1. Cd3PAs (space group P-6m2): PBEsol ρ_calc 5.874 g/cm3, average nearest-neighbor distance ⟨d_NN⟩ 2.577 Å, unit-cell parameter a 4.302 Å, unit-cell parameter c 7.815 Å, average distance from the Cd site to the atoms in its nearest-neighbour shell 2.693 Å
2. Ga2In2AsSb3 (space group Pm): PBEsol ρ_calc 5.597 g/cm3, average nearest-neighbor distance ⟨d_NN⟩ 2.631 Å, unit-cell parameter a 7.245 Å, cell length b 4.375 Å, unit-cell parameter c 7.574 Å, lattice parameter β (conventional cell) 90.04 °
3. VTiO₄ (space group Cmmm): PBE ρ_calc 4.353 g/cm3, average nearest-neighbor distance ⟨d_NN⟩ 1.934 Å, unit-cell parameter a 6.513 Å, cell length b 6.573 Å, unit-cell parameter c 2.901 Å, average nearest-neighbor distance at the 6-coordinate V site 1.938 Å
4. Ta₅Nb₅N₁₂ (space group P321): PBEsol ρ_calc 10.66 g/cm3, average nearest-neighbor distance ⟨d_NN⟩ 2.129 Å, unit-cell parameter a 5.176 Å, unit-cell parameter c 10.32 Å, average nearest-neighbor distance at the 6-coordinate Nb site 2.159 Å
5. CdSbAlS₄ (space group I-4): PBEsol ρ_calc 3.761 g/cm3, average nearest-neighbor distance ⟨d_NN⟩ 2.362 Å, unit-cell parameter a 5.478 Å, unit-cell parameter c 11.46 Å, average nearest-neighbor distance at the 4-coordinate Al site 2.269 Å
6. Ge3As4 (space group P63/m): PBE ρ_calc 4.420 g/cm3, average nearest-neighbor distance ⟨d_NN⟩ 2.506 Å, unit-cell parameter a 10.47 Å, unit-cell parameter c 4.095 Å, average nearest-neighbor distance at the 3-coordinate As site 2.518 Å
7. Mg₂SnSiN₄ (space group Pc): PBE ρ_calc 4.176 g/cm3, average nearest-neighbor distance ⟨d_NN⟩ 1.917 Å, unit-cell parameter a 5.286 Å, cell length b 6.772 Å, unit-cell parameter c 5.587 Å, lattice parameter β (conventional cell) 90.00 °
8. alpha-quartz GeO2 (space group P3121): PBEsol ρ_calc 4.252 g/cm3, unit-cell parameter a 4.987 Å, unit-cell parameter c 5.691 Å; vs expt.: density 4.23 g/cm³ (hexagonal, 298 K), a = 4.987, c = 5.652 Å (α-quartz type, 299 K)
9. FeMo₂ (space group P-3m1), P-3m1 order with 67% unlike pairs: PBEsol ρ_calc 9.842 g/cm3, average nearest-neighbor distance ⟨d_NN⟩ 2.585 Å, unit-cell parameter a 4.288 Å, unit-cell parameter c 5.250 Å
10. In2O3 (space group C2/m): PBEsol ρ_calc 6.971 g/cm3, average nearest-neighbor distance ⟨d_NN⟩ 2.090 Å, unit-cell parameter a 12.13 Å, cell length b 3.314 Å, unit-cell parameter c 6.862 Å, lattice parameter β (conventional cell) 106.4 °; vs expt.: In2O3 (cubic, Ia-3): density 7.12 g/cm³
11. SrZn2N2 (space group P-3m1): PBEsol ρ_calc 6.218 g/cm3, average nearest-neighbor distance ⟨d_NN⟩ 2.214 Å, unit-cell parameter a 3.504 Å, unit-cell parameter c 6.187 Å, average nearest-neighbor distance at the 4-coordinate N site 2.128 Å
12. LiMg₁₄Ga (space group Amm2): PBEsol ρ_calc 1.999 g/cm3, average nearest-neighbor distance ⟨d_NN⟩ 3.056 Å, unit-cell parameter a 10.04 Å, cell length b 6.323 Å, unit-cell parameter c 10.91 Å, average nearest-neighbor distance at the 12-coordinate Ga site 3.090 Å
13. HfMo₂Si₂ (space group I4/mmm): PBE ρ_calc 8.623 g/cm3, average nearest-neighbor distance ⟨d_NN⟩ 2.508 Å, unit-cell parameter a 3.858 Å, unit-cell parameter c 11.04 Å, average nearest-neighbor distance at the 4-coordinate Mo site 2.522 Å
14. TaAsBr (space group P-6m2): PBE+D3(BJ) ρ_calc 9.056 g/cm3, average nearest-neighbor distance ⟨d_NN⟩ 2.673 Å, unit-cell parameter a 3.191 Å, unit-cell parameter c 13.97 Å, average nearest-neighbor distance at the 3-coordinate Br site 2.658 Å
15. GaSb (space group Pm-3m): PBEsol ρ_calc 7.165 g/cm3, average nearest-neighbor distance ⟨d_NN⟩ 3.066 Å, unit-cell parameter a 3.540 Å, average nearest-neighbor distance at the 8-coordinate Ga site 3.066 Å; vs expt.: GaSb (zincblende, F-43m): density 5610 kg/m³ (298 K)
16. Ag₂Nb₂O₃Se₃ (space group R3), at 8 GPa: PBE ρ_calc 6.956 g/cm3, average nearest-neighbor distance ⟨d_NN⟩ 2.231 Å, d_min(Nb–first shell) 1.935 Å, maximum first-shell bond length around niobium 1.935 Å, dilatation ΔV/V -10.38 %
17. In (space group Im-3m): r2SCAN ρ_calc 7.144 g/cm3, average nearest-neighbor distance ⟨d_NN⟩ 3.261 Å, unit-cell parameter a 3.765 Å, average nearest-neighbor distance at the 8-coordinate In site 3.261 Å; vs expt.: In (face-centred tetragonal, I4/mmm): density 7.3 g/cm³ (293 K)
18. ZrCu2Ag (space group Fm-3m): PBE ρ_calc 8.527 g/cm3, average nearest-neighbor distance ⟨d_NN⟩ 2.743 Å, unit-cell parameter a 6.334 Å, average nearest-neighbor distance at the 8-coordinate Ag site 2.743 Å
19. AlMn (space group P4/mmm): PBEsol (remark: not the ground state) ρ_calc 5.476 g/cm3, average nearest-neighbor distance ⟨d_NN⟩ 2.538 Å, unit-cell parameter a 2.787 Å, unit-cell parameter c 3.198 Å, average nearest-neighbor distance at the 12-coordinate Al site 2.621 Å; vs expt.: a = 2.77, c = 3.54 Å (τ, tetragonally distorted CsCl type); AlMn (τ (L1_0), P4/mmm): density 5.2 g/cm³
20. Ba2LaTaO6 (space group C2/m): PBEsol ρ_calc 7.237 g/cm3, average nearest-neighbor distance ⟨d_NN⟩ 2.169 Å, unit-cell parameter a 10.44 Å, cell length b 6.046 Å, unit-cell parameter c 6.132 Å, lattice parameter β (conventional cell) 125.1 °
21. LiCdF3 (space group Pm-3m): PBEsol ρ_calc 3.548 g/cm3, average nearest-neighbor distance ⟨d_NN⟩ 2.357 Å, unit-cell parameter a 4.354 Å, average nearest-neighbor distance at the 12-coordinate Li site 3.079 Å
22. HgPbSSe (space group P3m1): PBEsol ρ_calc 6.787 g/cm3, average nearest-neighbor distance ⟨d_NN⟩ 2.654 Å, unit-cell parameter a 4.346 Å, unit-cell parameter c 7.759 Å, average nearest-neighbor distance at the 4-coordinate Hg site 2.638 Å
23. BaSrHfSnO₆ (space group P4₂/mmc): PBEsol ρ_calc 7.389 g/cm3, average nearest-neighbor distance ⟨d_NN⟩ 2.222 Å, unit-cell parameter a 5.801 Å, unit-cell parameter c 8.256 Å, average nearest-neighbor distance at the 6-coordinate Sn site 2.052 Å
24. NbWSn₂S₈ (space group Pmm2): PBE+D3(BJ) ρ_calc 5.168 g/cm3, average nearest-neighbor distance ⟨d_NN⟩ 2.472 Å, unit-cell parameter a 3.409 Å, cell length b 11.70 Å, unit-cell parameter c 6.210 Å, average nearest-neighbor distance at the 6-coordinate W site 2.420 Å
25. PbGe2SeTe2 (space group P3m1): PBEsol ρ_calc 7.067 g/cm3, average nearest-neighbor distance ⟨d_NN⟩ 2.891 Å, unit-cell parameter a 4.204 Å, unit-cell parameter c 10.54 Å, average nearest-neighbor distance at the 3-coordinate Pb site 2.930 Å
26. PbGeSiS₆ (space group P2): PBE ρ_calc 2.831 g/cm3, average nearest-neighbor distance ⟨d_NN⟩ 2.220 Å, unit-cell parameter a 6.651 Å, cell length b 7.415 Å, unit-cell parameter c 6.770 Å, lattice parameter β (conventional cell) 118.5 °
27. rock-salt ZnS (space group Fm-3m): rev-vdW-DF2 ρ_calc 4.939 g/cm3, average nearest-neighbor distance ⟨d_NN⟩ 2.540 Å, unit-cell parameter a 5.079 Å, average nearest-neighbor distance at the 3-coordinate Zn site 2.540 Å; vs expt.: ZnS (wurtzite, P63mc): density 4 g/cm³
28. CdInNH₂ (space group P-6m2): rev-vdW-DF2 ρ_calc 5.098 g/cm3, average nearest-neighbor distance ⟨d_NN⟩ 2.220 Å, unit-cell parameter a 3.495 Å, unit-cell parameter c 7.490 Å, average nearest-neighbor distance at the 6-coordinate Cd site 2.354 Å
29. Ag₂CO₃ (space group P6₃/mmc): r2SCAN ρ_calc 5.639 g/cm3, average nearest-neighbor distance ⟨d_NN⟩ 1.698 Å, unit-cell parameter a 5.142 Å, unit-cell parameter c 7.092 Å, average nearest-neighbor distance at the 6-coordinate Ag site 2.509 Å; vs expt.: Ag2CO3 (monoclinic, P21/m): density 6.077 g/cm³ (293 K)
30. PtNi₃Al₄ (space group P4/mmm): PBEsol ρ_calc 8.024 g/cm3, average nearest-neighbor distance ⟨d_NN⟩ 2.507 Å, unit-cell parameter a 2.897 Å, unit-cell parameter c 11.81 Å, average nearest-neighbor distance at the 14-coordinate Al site 2.694 Å
31. Ta2Ag (space group P-3m1): PBE ρ_calc 14.25 g/cm3, average nearest-neighbor distance ⟨d_NN⟩ 2.643 Å, unit-cell parameter a 4.891 Å, unit-cell parameter c 2.643 Å, average nearest-neighbor distance at the 14-coordinate Ta site 3.071 Å
32. VCo₃Si₄ (space group R3): PBEsol ρ_calc 6.264 g/cm3, average nearest-neighbor distance ⟨d_NN⟩ 2.294 Å, unit-cell parameter a 6.301 Å, unit-cell parameter c 7.864 Å, average nearest-neighbor distance at the 13-coordinate V site 2.574 Å